## CuAu-ordered CuInS2 in P-4m2, germanium dopant on an indium site, 1 in 8
PBEsol results
remark: doubtful
substitution energy: 1.31 eV

## VRh3Ga2 in P4/mmm, Zn substituting for Ga, 1 in 8
MACE-MPA-0 (machine-learned potential) results
substitution energy: 0.28 eV

## trigonal Ta2WMoC4 in P3m1, hafnium dopant on a tantalum site (site 1 of 2), 1 in 8
vdW-DF3-opt2 results
remark: doubtful: it includes the strain energy of another functional's geometry
substitution energy: 0.49 eV

## HfAu2In in Fm-3m, Sn substituting for In, 1 in 8
PBEsol results
remark: doubtful
substitution energy: 0.57 eV

## tetragonal CaRhAl5 in P4/mmm, lanthanum dopant on a calcium site, 1 in 4
r2SCAN+SOC results
remark: doubtful
substitution energy: -0.62 eV

## monoclinic In3Ga3SeTe5 in Cm, mercury dopant on a gallium site (site 2 of 3), 1 in 9
HSE06+D3(BJ) results
substitution energy: 1.13 eV

## corundum-type In2S3, arsenic dopant on a sulfur site, 1 in 18
HSE06 results
remark: doubtful: it includes the strain energy of another functional's geometry
substitution energy: 2.20 eV

## monoclinic HfSeTe in Cm, antimony dopant on a tellurium site (site 4 of 5), 1 in 10
TM results
remark: doubtful: it includes the strain energy of another functional's geometry
substitution energy: 1.40 eV